Computed values

Na₂PdF₃Br (space group Amm2) / PBEsol+DMFT / largest lasting moment of a d shell in the paramagnet: 0.025 μB / largest instantaneous moment of a d shell: 0.803 μB
Ir₂Ni (space group P-3m1), +2% uniaxial strain along [11-20] / PBEsol+DMFT / largest lasting moment of a d shell in the paramagnet: 0.171 μB / largest instantaneous moment of a d shell: 1.054 μB / mass enhancement of the quasiparticles: 1.287
TaOsRh2 (space group P4/mmm) / PBEsol+DMFT / largest lasting moment of a d shell in the paramagnet: 0.045 μB / largest instantaneous moment of a d shell: 1.266 μB / mass enhancement of the quasiparticles: 1.049
Mn₂FeSi (space group P4/mmm) / PBEsol+DMFT / largest lasting moment of a d shell in the paramagnet: 1.958 μB / largest instantaneous moment of a d shell: 2.353 μB